compound & system & theory & remark & base-10 logarithm of the per-site net rate in s⁻¹ at 150 °C, assuming no competing reactions & base-10 logarithm of the per-site net rate in s⁻¹ at 250 °C, assuming no competing reactions & base-10 logarithm of the per-site net rate in s⁻¹ at 350 °C, assuming no competing reactions & base-10 logarithm of the per-site net rate in s⁻¹ at 450 °C, assuming no competing reactions \\
\hline
amorphous SiO2 with 4.1 OH per nm² & reaction OH* + AcOH → OAc* + H2O (AcOH = acetic acid), 1.45 nm² cell, gas at 10 Pa & transition-state theory on HSE06-D3(BJ)//r²SCAN+rVV10 & r2SCAN+rVV10 missed its lab check on sticking probabilities; one patch of a glass that a learned potential made; the slab has a lower form & -1.7 & -1.6 & -1.6 & -1.5 \\